{"compound": "elementary step RhH(PF₃)₄* → Rh(PF₃)₄* + H* on O-covered Rh(111) with 7.6 preadsorbed O atoms per nm²", "system": "1.57 nm² cell", "method": "harmonic transition-state theory on RPBE//rev-vdW-DF2", "remark": "an adsorbed state may be short-lived; it may split as it lands; the layer has a lower arrangement that the search missed; the search may have missed a lower arrangement of the layer; may be too fast, as any rise to the separated fragments isn't counted; the reactant is unbound in this method, so this means little", "lg(k_fwd/s⁻¹) at 200 °C": -4.9, "lg(k_fwd/s⁻¹) at 300 °C": -2.0, "lg(k_fwd/s⁻¹) at 400 °C": 0.1}
{"compound": "reaction Ti(CH3NCH2)(N(CH3)2)3* → Ti(N(CH3)2)3* + CH3NCH2* on Si/Ti-terminated Ti5Si3(0001)", "method": "harmonic transition-state theory on RPBE//rev-vdW-DF2", "remark": "the program warned about an electronic state; no saddle, as the path falls straight to the products", "lg(k_fwd/s⁻¹) at 200 °C": 9.7, "lg(k_fwd/s⁻¹) at 300 °C": 10.1, "lg(k_fwd/s⁻¹) at 400 °C": 10.5, "base-10 logarithm of the per-site reverse rate constant in s⁻¹ at 300 °C and unit coverages": -0.1}
{"compound": "elementary step *MoO₂I₂ → *MoO₂I + *I on tetragonal-phase MoSi₂(110) with mixed Mo/Si termination", "method": "harmonic transition-state theory on RPBE//rev-vdW-DF2", "remark": "it probably has a faster way to split", "lg(k_fwd/s⁻¹) at 200 °C": 11.1, "lg(k_fwd/s⁻¹) at 300 °C": 11.3, "lg(k_fwd/s⁻¹) at 400 °C": 11.4, "base-10 logarithm of the per-site reverse rate constant in s⁻¹ at 300 °C and unit coverages": 10.5, "log10 of the reactive uptake coefficient per gas-surface collision at T = 300 °C": 0.0}
{"compound": "the reaction Ru(dmpd)2* + O* → Ru(CH3C(CH)CHC(CH2)CH3)(dmpd)* + OH* on Ru(0001)", "system": "dmpd: 2,4-dimethylpentadienyl", "method": "harmonic transition-state theory on optB88-vdW//rev-vdW-DF2", "remark": "the same calculation in rev-vdW-DF2 missed its lab check on barriers; a lower path, on which other bonds change too, may exist; the barrier may be far too high, as the path may not begin at the reactant's lowest pose", "log10 of the forward rate constant in s⁻¹ at 200 °C, per site at unit coverages": -2.3, "log10 of the forward rate constant in s⁻¹ at 300 °C, per site at unit coverages": 0.4, "log10 of the forward rate constant in s⁻¹ at 400 °C, per site at unit coverages": 2.3}
{"compound": "reaction Co(EtCp)2* → Co(cyclo[C(CHCH3)CHCHCHCH])(EtCp)* + H* on Si-terminated CoSi2(111) precovered with 16.1 Si per nm²", "system": "1.49 nm² cell", "method": "harmonic transition-state theory on optB88-vdW//rev-vdW-DF2", "remark": "the same calculation in rev-vdW-DF2 missed its lab check on clean surfaces' barriers; may be too fast, as any rise to the separated fragments isn't counted", "lg(k_fwd/s⁻¹) at 200 °C": 1.5, "lg(k_fwd/s⁻¹) at 300 °C": 3.5, "lg(k_fwd/s⁻¹) at 400 °C": 4.9, "log10 of the reactive uptake coefficient per gas-surface collision at T = 300 °C": -0.8}
{"compound": "the reaction Ir(EtCp)(chd)* + H* → Ir(chd)* + EtCpH* on Ir(211)", "system": "EtCpH: 1-ethylcyclopentadiene, chd: 1,3-cyclohexadiene", "method": "harmonic transition-state theory on RPBE//rev-vdW-DF2", "remark": "an adsorbate's ring lies on the surface, and has nearly left its metal; close to its periodic image, so may depend on the cell's size; a lower path, on which other bonds change too, may exist; a much lower path may exist; only an estimate, as no saddle converged", "log10 of the forward rate constant in s⁻¹ at 200 °C, per site at unit coverages": -8.7, "log10 of the forward rate constant in s⁻¹ at 300 °C, per site at unit coverages": -4.7, "log10 of the forward rate constant in s⁻¹ at 400 °C, per site at unit coverages": -1.9}
{"compound": "the reaction HCOOH* → COOH* + H* on Mo(321) precovered with 3.0 (CH3)3CN per nm²", "system": "1.67 nm² cell", "method": "harmonic transition-state theory on rev-vdW-DF2", "remark": "this method missed its lab check on clean surfaces' barriers; the layer rearranges into a lower form than its reference; the layer has a lower arrangement that the search missed; counts from the reactant's rearranged layer; the search may have missed a lower arrangement of the layer", "lg(k_fwd/s⁻¹) at 200 °C": 12.6, "lg(k_fwd/s⁻¹) at 300 °C": 12.7, "lg(k_fwd/s⁻¹) at 400 °C": 12.8, "base-10 logarithm of the per-site reverse rate constant in s⁻¹ at 300 °C and unit coverages": 4.8}
{"compound": "the reaction CHCO* → CH* + CO* on Al/Ru-terminated RuAl(110)", "method": "harmonic transition-state theory on RPBE//rev-vdW-DF2", "lg(k_fwd/s⁻¹) at 200 °C": 11.8, "lg(k_fwd/s⁻¹) at 300 °C": 12.2, "lg(k_fwd/s⁻¹) at 400 °C": 12.4, "base-10 logarithm of the per-site reverse rate constant in s⁻¹ at 300 °C and unit coverages": -2.6}